According to LDA, SrCa$_2$In$_2$As$_4$ (space group P1) (ordered P1 structure) (remark: doubtful: it includes the strain energy of another functional's geometry) has a ΔE$_f$ of -0.8 eV per atom.
At the mBEEF level, PdGe (space group F$\bar{4}$3m) shows a ΔE$_f$ of -0.1 eV per atom.
According to WC, Ti$_6$Ge$_2$Pt (space group P$\bar{6}$2m) has a ΔE$_f$ of -0.7 eV per atom.
According to MS2, ordered W$_{0.5}$Mo$_{0.5}$Ni (space group P4/mmm) has a ΔE$_f$ of 0.1 eV per atom.
According to LDA, Pb$_3$SnSe$_3$Te (space group Amm2) has a ΔE$_f$ of -0.5 eV per atom.
At the rVV10 level, TaPt$_3$Se$_8$ (space group C2/m) shows a ΔE$_f$ of -0.4 eV per atom.
At the r2SCAN level, Ir$_{21}$B$_6$Sn$_2$ (space group Fm$\bar{3}$m) shows a ΔE$_f$ of -0.1 eV per atom.
According to r2SCAN, Sc8ZrN6 (space group R-3) has a ΔE$_f$ of -1.8 eV per atom.
At the r2SCAN level, Ni7Pb (space group P-6m2) (remark: doubtful: it includes the strain energy of another functional's geometry) shows a ΔE$_f$ of 0.2 eV per atom.
According to BEEF-vdW, WGe2 (space group I4/mmm) has a ΔE$_f$ of 0.1 eV per atom.
According to rVV10, SnMoS$_4$ (space group P2/m) has a ΔE$_f$ of -0.5 eV per atom.
According to r2SCAN, Ir$_2$Pt$_2$Ni$_3$Al$_7$ (space group P4/mmm) has a ΔE$_f$ of -0.9 eV per atom.
At the PET-OMat-S (machine-learned potential) level, V$_3$C (space group Cmcm) shows a ΔE$_f$ of -0.3 eV per atom.
At the rev-vdW-DF2 level, In$_3$B$_4$N$_4$P$_3$ (space group R3m) shows a ΔE$_f$ of 0.1 eV per atom.
According to r2SCAN, Fe$_3$Pb$_2$ (space group R$\bar{3}$m) (remark: doubtful: it includes the strain energy of another functional's geometry) has a ΔE$_f$ of 0.3 eV per atom.
According to RPA@PBEsol, Fe$_3$Co$_4$Ga (space group P4/mmm) (remark: doubtful: it includes the strain energy of another functional's geometry) has a ΔE$_f$ of -0.2 eV per atom.